Simulation summary

amorphous In-Zn-O with In:Zn = 1:5, Zn atom (bonded to 4 O; 3.31 Å from the defect) at an O vacancy (charge +2; the missing O was bonded to 4 Zn; nearest metals Zn at 1.7 Å, Zn at 2.4 Å, Zn at 2.7 Å, Zn at 2.9 Å and In at 3.1 Å) by LAK on r2SCAN geometries (remark: such values missed their lab check; a learned potential made the glass; includes a lasting rearrangement of the glass) -> ⁶⁷Zn quadrupolar coupling constant C_Q -23.3 MHz
amorphous In-Ga-Zn oxide (In:Ga:Zn = 3:1:2), Zn atom (bonded to 4 O; 2.29 Å from the defect) at an O vacancy with one H 3.3 Å away (charge -1; as H on metal; the missing O was bonded to 3 In and 1 Zn; the metals nearest to the vacant site are In at 1.7 Å, In at 2.1 Å, In at 2.5 Å, In at 2.7 Å and Zn at 3.7 Å) by LAK on r2SCAN geometries (remark: such values missed their lab check; a learned potential made the glass; it may ionize in a larger cell; metals trap two of the electrons, and in HSE06 such forms are almost never as stable as charge +1) -> ⁶⁷Zn quadrupolar coupling constant C_Q -22.5 MHz
In-Ga-Zn oxide (amorphous, 2:1:3 metal atomic ratio), Zn atom (bonded to 4 O; 2.33 Å from the defect) at interstitial H (charge -1; as a hydroxyl; nearest metals Zn at 2.3 Å, Zn at 2.3 Å, Zn at 2.5 Å, Zn at 2.6 Å and Zn at 2.8 Å) by LAK on r2SCAN geometries (remark: such values missed their lab check; a learned potential made the glass; metals trap two of the electrons, and in HSE06 such forms are almost never as stable as charge +1; includes a lasting rearrangement of the glass) -> ⁶⁷Zn quadrupolar coupling constant C_Q -29.4 MHz
amorphous In-Zn-O with In:Zn = 2:1, Zn atom (bonded to 4 O; 3.73 Å from the defect) at an O vacancy holding one H (charge -1; as H on metal; the missing O was bonded to 3 In; nearest metals In at 1.8 Å, In at 2.0 Å, In at 3.0 Å, In at 3.5 Å and Zn at 3.5 Å) by LAK on r2SCAN geometries (remark: such values missed their lab check; a learned potential made the glass; it may ionize in a larger cell; metals trap two of the electrons, and in HSE06 such forms are almost never as stable as charge +1; includes a lasting rearrangement of the glass; the sign means little, as η is near 1) -> ⁶⁷Zn quadrupolar coupling constant C_Q -15.5 MHz
In-Ga-Zn oxide (amorphous, 1:1:4 metal atomic ratio), Zn atom (bonded to 4 O at 1.96 to 2.00 Å), sample 6, generated by quenching, no defect introduced by HSE06 on r2SCAN geometries (remark: such values missed their lab check; a learned potential made the glass) -> ⁶⁷Zn quadrupolar coupling constant C_Q -19.6 MHz
In-Ga-Zn oxide (amorphous, 2:3:1 metal atomic ratio), Zn atom (bonded to 4 O; 3.91 Å from the defect) at an O vacancy (charge +2; the missing O was bonded to 2 Ga and 1 Zn; nearest metals Ga at 1.7 Å, Ga at 2.3 Å, Zn at 2.5 Å, Ga at 3.4 Å and Zn at 3.7 Å) by LAK on r2SCAN geometries (remark: such values missed their lab check; a learned potential made the glass; includes a lasting rearrangement of the glass) -> ⁶⁷Zn quadrupolar coupling constant C_Q 26.9 MHz
In-Ga-Zn oxide (amorphous, 1:1:2 metal atomic ratio), Zn atom (bonded to 4 O at 1.94 to 2.03 Å), sample 7, generated by quenching, no defect introduced by r2SCAN (remark: such values missed their lab check; a learned potential made the glass) -> ⁶⁷Zn quadrupolar coupling constant C_Q 10.1 MHz, ηQ 0.84
amorphous Ga-Zn oxide (Ga:Zn = 1:5), Zn atom (bonded to 4 O; to 5 O without the defect; 2.85 Å from the defect) at an O vacancy (charge +2; the missing O was bonded to 4 Zn; nearest metals Zn at 2.0 Å, Zn at 2.2 Å, Zn at 2.6 Å, Zn at 2.9 Å and Zn at 3.3 Å) by LAK on r2SCAN geometries (remark: such values missed their lab check; a learned potential made the glass) -> ⁶⁷Zn quadrupolar coupling constant C_Q 12.3 MHz
amorphous Ga-Zn-O with Ga:Zn = 5:1, Zn atom (bonded to 4 O at 1.95 to 2.00 Å), sample 8, generated by quenching, no defect introduced by HSE06 on r2SCAN geometries (remark: such values missed their lab check; a learned potential made the glass) -> ⁶⁷Zn quadrupolar coupling constant C_Q 14.0 MHz
amorphous In-Zn oxide (In:Zn = 1:1), Zn atom (bonded to 5 O; to 4 O without the defect; 3.45 Å from the defect) at an O vacancy with one H 4.6 Å away (charge -1; as H on metal; the missing O was bonded to 3 In and 1 Zn; the metals nearest to the vacant site are In at 1.7 Å, In at 2.3 Å, In at 2.5 Å, In at 2.5 Å and Zn at 3.5 Å) by LAK on r2SCAN geometries (remark: such values missed their lab check; a learned potential made the glass; it may ionize in a larger cell; metals trap two of the electrons, and in HSE06 such forms are almost never as stable as charge +1) -> ⁶⁷Zn quadrupolar coupling constant C_Q -8.7 MHz
amorphous Ga-Zn-O with Ga:Zn = 1:1, Zn atom (bonded to 4 O; 3.57 Å from the defect) at an O vacancy with one H 2.2 Å away (charge -1; as H on metal; the missing O was bonded to 2 Ga and 2 Zn; the metals nearest to the vacant site are Ga at 1.4 Å, Ga at 1.6 Å, Zn at 2.1 Å, Zn at 2.6 Å and Zn at 2.7 Å) by HSE06 on r2SCAN geometries (remark: such values missed their lab check; a learned potential made the glass; metals trap two of the electrons) -> ⁶⁷Zn quadrupolar coupling constant C_Q -13.3 MHz
amorphous Ga-Zn-O with Ga:Zn = 1:2, Zn atom (bonded to 5 O at 1.90 to 2.45 Å), sample 4, generated by quenching, no defect introduced by r2SCAN (remark: such values missed their lab check; a learned potential made the glass) -> ⁶⁷Zn quadrupolar coupling constant C_Q 35.5 MHz, ηQ 0.78
In-Ga-Zn oxide (amorphous, 2:1:1 metal atomic ratio), Zn atom (bonded to 5 O; to 4 O without the defect; 3.57 Å from the defect) at an O vacancy (charge 0; the missing O was bonded to 3 In and 1 Zn; nearest metals In at 1.8 Å, Zn at 2.1 Å, In at 2.3 Å, In at 2.3 Å and Ga at 3.3 Å) by LAK on r2SCAN geometries (remark: such values missed their lab check; a learned potential made the glass) -> ⁶⁷Zn quadrupolar coupling constant C_Q -29.2 MHz
In-Ga-Zn oxide (amorphous, 1:3:6 metal atomic ratio), Zn atom (bonded to 4 O at 1.96 to 1.99 Å), sample 7, generated by quenching, no defect introduced by HSE06 on r2SCAN geometries (remark: such values missed their lab check; a learned potential made the glass) -> ⁶⁷Zn quadrupolar coupling constant C_Q -12.4 MHz
amorphous InGaZnO4 (cooled at 270 K/ps), Zn atom (neighbours O at 2.00, 2.01 and 2.02 Å; H at 1.68 Å; nearest metal Zn at 3.05 Å; 1.68 Å from the defect) at two interstitial H from a split H2 (charge 0; as one H on metal and a hydroxyl; the metals nearest to either H are Zn at 1.7 Å, In at 2.1 Å, Zn at 2.5 Å, Zn at 2.5 Å and In at 2.7 Å) by r2SCAN (remark: such values missed their lab check; a learned potential made the glass) -> ⁶⁷Zn quadrupolar coupling constant C_Q -6.7 MHz, ηQ 0.13
In-Ga-Zn oxide (amorphous, 5:1:6 metal atomic ratio), Zn atom (bonded to 4 O; 3.74 Å from the defect) (the higher in coupling of 2 such) at interstitial H (charge -1; as a hydroxyl; nearest metals Zn at 2.5 Å, Zn at 2.6 Å, Ga at 2.7 Å, In at 2.7 Å and In at 2.8 Å) by r2SCAN (remark: such values missed their lab check; a learned potential made the glass; it may ionize in a larger cell; metals trap two of the electrons, and in HSE06 such forms are almost never as stable as charge +1; includes a lasting rearrangement of the glass) -> ⁶⁷Zn quadrupolar coupling constant C_Q 28.0 MHz, ηQ 0.46
amorphous In-Zn-O with In:Zn = 1:3, Zn atom (bonded to 5 O; 3.69 Å from the defect) at an O vacancy (charge 0; the missing O was bonded to 1 In and 3 Zn; nearest metals In at 1.7 Å, Zn at 1.8 Å, Zn at 2.1 Å, Zn at 2.5 Å and In at 3.3 Å) by r2SCAN (remark: such values missed their lab check; a learned potential made the glass; it may ionize in a larger cell) -> ⁶⁷Zn quadrupolar coupling constant C_Q 11.5 MHz, ηQ 0.80
amorphous Ga-Zn oxide (Ga:Zn = 2:1), Zn atom (bonded to 4 O at 1.90 to 2.06 Å), defect-free, quenched sample 3 by HSE06 on r2SCAN geometries (remark: such values missed their lab check; a learned potential made the glass; the sign means little, as η is near 1) -> ⁶⁷Zn quadrupolar coupling constant C_Q -19.8 MHz
In-Ga-Zn oxide (amorphous, 1:2:1 metal atomic ratio), Zn atom (bonded to 4 O; 2.62 Å from the defect) at interstitial H (charge +1; as a hydroxyl; nearest metals Zn at 2.2 Å, Zn at 2.6 Å, Ga at 2.7 Å, Ga at 2.8 Å and In at 2.9 Å) by r2SCAN (remark: such values missed their lab check; a learned potential made the glass) -> ⁶⁷Zn quadrupolar coupling constant C_Q -24.2 MHz, ηQ 0.64
amorphous In-Zn oxide (In:Zn = 1:2), Zn atom (bonded to 4 O at 1.92 to 2.09 Å), defect-free, quenched sample 6 by HSE06 on r2SCAN geometries (remark: such values missed their lab check; a learned potential made the glass) -> ⁶⁷Zn quadrupolar coupling constant C_Q -24.8 MHz
In-Ga-Zn oxide (amorphous, 5:1:3 metal atomic ratio), Zn atom (bonded to 4 O; 3.83 Å from the defect) at an O vacancy with one H 3.8 Å away (charge -1; as H on metal; the missing O was bonded to 1 Ga and 2 Zn; the metals nearest to the vacant site are In at 1.6 Å, In at 1.8 Å, Zn at 1.9 Å, Zn at 3.5 Å and In at 3.6 Å) by LAK on r2SCAN geometries (remark: such values missed their lab check; a learned potential made the glass; it may ionize in a larger cell; metals trap two of the electrons, and in HSE06 such forms are almost never as stable as charge +1; the sign means little, as η is near 1) -> ⁶⁷Zn quadrupolar coupling constant C_Q 17.9 MHz
In-Ga-Zn oxide (amorphous, 2:1:2 metal atomic ratio), Zn atom (bonded to 4 O; 2.68 Å from the defect) at an O vacancy holding one H (charge +1; as H on metal; the missing O was bonded to 1 In, 1 Ga and 1 Zn; nearest metals Ga at 1.9 Å, Zn at 2.2 Å, Zn at 2.7 Å, In at 3.0 Å and Ga at 3.7 Å) by r2SCAN (remark: such values missed their lab check; a learned potential made the glass) -> ⁶⁷Zn quadrupolar coupling constant C_Q 20.8 MHz, ηQ 0.67
In-Ga-Zn oxide (amorphous, 3:2:1 metal atomic ratio), Zn atom (with a share of the trapped electrons; neighbours O at 1.96, 2.01 and 2.15 Å; nearest metal Ga at 2.70 Å; 2.2 Å from the defect) at interstitial H (charge -1; as a hydroxyl; nearest metals Zn at 2.2 Å, Zn at 2.4 Å, Zn at 2.5 Å, In at 3.0 Å and In at 3.1 Å) by LAK on r2SCAN geometries (remark: such values missed their lab check; a learned potential made the glass; the structure isn't a minimum in HSE06; it may ionize in a larger cell; metals trap two of the electrons, and in HSE06 such forms are almost never as stable as charge +1) -> ⁶⁷Zn quadrupolar coupling constant C_Q 23.7 MHz, ηQ 0.34
In-Ga-Zn oxide (amorphous, 3:1:1 metal atomic ratio), Zn atom (neighbours O at 1.96, 2.01 and 2.03 Å; H at 1.68 Å; nearest metal In at 3.09 Å; 1.68 Å from the defect) at an O vacancy holding one H (charge -1; as H on metal; the missing O was bonded to 2 In and 2 Zn; nearest metals Zn at 1.9 Å, In at 2.2 Å, In at 2.3 Å, Zn at 2.3 Å and Zn at 3.0 Å) by LAK on r2SCAN geometries (remark: such values missed their lab check; a learned potential made the glass; it may ionize in a larger cell; metals trap two of the electrons, and in HSE06 such forms are almost never as stable as charge +1; the sign means little, as η is near 1) -> ⁶⁷Zn quadrupolar coupling constant C_Q -17.7 MHz, ηQ 0.97